Calculations on a neutral Ga-on-Ti antisite in Ti2RhPtGa2 [P-6m2] (36-atom cell, from the pure elements) with DFT-PBEsol yield a defect formation energy of 1.3 eV.
Calculations on Ta₂Mo₂Se₅Te₃ [P3m1, No. 156] with r²SCAN+rVV10 yield a mean density of states in a window of roughly ±0.4 eV centred on E_F of 0.277 states/eV per atom, a spin polarization ratio near the Fermi energy of -4.23 % and a largest on-site spin moment of 0.430 Bohr magnetons.